monoclinic Mo<sub>3</sub>S<sub>2</sub>Te<sub>6</sub>W in Cm, neutral vacant Te site (Va<sub>Te</sub>) (site 5 of 6), 24-atom supercell, referenced to the pure elements by rVV10 => defect formation enthalpy ΔH<sub>f</sub> 2.6 eV
HfAu2 in I4/mmm, neutral Au vacancy, 27-atom cell, Hf-rich by PBEsol => defect formation enthalpy ΔH<sub>f</sub> 0.8 eV
monoclinic Se<sub>4</sub>Sn<sub>5</sub> in P2<sub>1</sub>/c, neutral native Se interstitial (Se<sub>i</sub>), in the tin-rich limit, using a cell of 36 atoms by HSE06 (remark: doubtful: it includes the strain energy of another functional's geometry) => defect formation enthalpy ΔH<sub>f</sub> 1.8 eV
cubic Fe<sub>4</sub>ScTa in F-43m, neutral Ta-on-Sc antisite (Ta<sub>Sc</sub>), 24-atom supercell, referenced to the pure elements by optB86b-vdW (remark: doubtful: it includes the strain energy of another functional's geometry) => defect formation enthalpy ΔH<sub>f</sub> 0.3 eV
orthorhombic Al<sub>3</sub>As<sub>3</sub>In<sub>2</sub>P<sub>2</sub> in Imm2, neutral As-on-P antisite (As<sub>P</sub>) (next to 4 Al), 30-atom supercell, referenced to the pure elements by PBEsol => defect formation enthalpy ΔH<sub>f</sub> 0.2 eV
trigonal C<sub>3</sub>NbTaTi in P3m1, neutral vacant C site (Va<sub>C</sub>) (site 3 of 6), 48-atom supercell, referenced to the pure elements by r²SCAN => defect formation enthalpy ΔH<sub>f</sub> 1.1 eV
orthorhombic ordered W<sub>0.25</sub>Mo<sub>0.75</sub>C in Pmn2<sub>1</sub>, neutral vacant C site (Va<sub>C</sub>) (next to 4 Mo and 2 W), 32-atom supercell, referenced to the pure elements by r²SCAN => defect formation enthalpy ΔH<sub>f</sub> 2.6 eV
triclinic Al<sub>2</sub>HgSeTe<sub>3</sub> in P1, neutral vacant Te site (Va<sub>Te</sub>) (site 1 of 3), 35-atom supercell, referenced to the pure elements by PBEsol => defect formation enthalpy ΔH<sub>f</sub> 1.9 eV
ScOBr (scandium oxybromide), neutral vacant Br site (Va<sub>Br</sub>) in a sheet, 24-atom supercell, referenced to the pure elements by SevenNet-0 (machine-learned potential) => defect formation enthalpy ΔH<sub>f</sub> 2.4 eV
triclinic Al<sub>3</sub>As<sub>2</sub>Sb in P1, neutral vacant Al site (Va<sub>Al</sub>) (site 5 of 6), 24-atom supercell, referenced to the pure elements by LDA (remark: doubtful: it includes the strain energy of another functional's geometry) => defect formation enthalpy ΔH<sub>f</sub> 3.9 eV
orthorhombic C<sub>4</sub>HfTa<sub>3</sub> in Cmmm, neutral vacant Ta site (Va<sub>Ta</sub>) (site 2 of 2), 32-atom supercell, referenced to the pure elements by TM (remark: doubtful: it includes the strain energy of another functional's geometry) => defect formation enthalpy ΔH<sub>f</sub> 5.6 eV
Nb5Pd2 in I4/mmm, neutral H interstitial, 35-atom cell, Nb-rich by r²SCAN => defect formation enthalpy ΔH<sub>f</sub> -0.4 eV
trigonal O<sub>9</sub>Pb<sub>3</sub>TiZr<sub>2</sub> in P3m1, neutral Ti-on-Pb antisite (Ti<sub>Pb</sub>) (site 2 of 3), 30-atom supercell, referenced to the pure elements by SevenNet-0 (machine-learned potential) => defect formation enthalpy ΔH<sub>f</sub> -0.9 eV
monoclinic AgCo<sub>6</sub>Cu in C2/m, neutral vacant Ag site (Va<sub>Ag</sub>), 32-atom supercell, referenced to the pure elements by MACE-MPA-0 (machine-learned potential) => defect formation enthalpy ΔH<sub>f</sub> 0.5 eV
rhombohedral Al<sub>3</sub>Pd<sub>4</sub>Y in R-3m, neutral Pd-on-Y antisite (Pd<sub>Y</sub>), 32-atom supercell, referenced to the pure elements by PBEsol => defect formation enthalpy ΔH<sub>f</sub> 2.1 eV
hexagonal B<sub>4</sub>ScY in P6/mmm, neutral C interstitial (C<sub>i</sub>), 24-atom supercell, referenced to the pure elements by r2SCAN+rVV10 => defect formation enthalpy ΔH<sub>f</sub> 2.3 eV
monoclinic CrN<sub>6</sub>Ti<sub>4</sub>V in C2/m, neutral vacant N site (Va<sub>N</sub>) (next to 1 Cr, 3 Ti and 2 V), 24-atom supercell, referenced to the pure elements by LDA (remark: doubtful: it includes the strain energy of another functional's geometry) => defect formation enthalpy ΔH<sub>f</sub> 3.0 eV
orthorhombic Al<sub>6</sub>As<sub>4</sub>GaP<sub>3</sub> in Imm2, neutral vacant Al site (Va<sub>Al</sub>) (site 1 of 6), 28-atom supercell, referenced to the pure elements by PBEsol => defect formation enthalpy ΔH<sub>f</sub> 3.9 eV
tetragonal Al<sub>4</sub>Ni<sub>3</sub>Pt in I4/mmm, neutral Al-on-Pt antisite (Al<sub>Pt</sub>), 32-atom supercell, referenced to the pure elements by HSE06 (remark: doubtful: it includes the strain energy of another functional's geometry) => defect formation enthalpy ΔH<sub>f</sub> 2.7 eV
orthorhombic Cd<sub>4</sub>SSe<sub>2</sub>Te in Amm2, neutral native Te interstitial (Te<sub>i</sub>), 32-atom supercell, referenced to the pure elements by MACE-MPA-0 (machine-learned potential) (remark: doubtful) => defect formation enthalpy ΔH<sub>f</sub> 1.6 eV
hexagonal perovskite Ba<sub>3</sub>LaO<sub>9</sub>Ru<sub>2</sub>, neutral native Ru interstitial (Ru<sub>i</sub>), 30-atom supercell, referenced to the pure elements by PET-OMat-S (machine-learned potential) => defect formation enthalpy ΔH<sub>f</sub> 3.5 eV
orthorhombic Al<sub>12</sub>FeMn in Amm2, neutral H interstitial (H<sub>i</sub>), 28-atom supercell, referenced to the pure elements by r²SCAN => defect formation enthalpy ΔH<sub>f</sub> 0.4 eV
Sc4ZrCu in P4/mmm, neutral Sc-on-Zr antisite, 24-atom cell, from the pure elements by SevenNet-l3i5 (machine-learned potential) => defect formation enthalpy ΔH<sub>f</sub> 0.1 eV
cubic Al<sub>7</sub>Ti in Fm-3m, neutral O interstitial (O<sub>i</sub>), in the aluminum-rich limit, using a cell of 32 atoms by PBEsol => defect formation enthalpy ΔH<sub>f</sub> -3.6 eV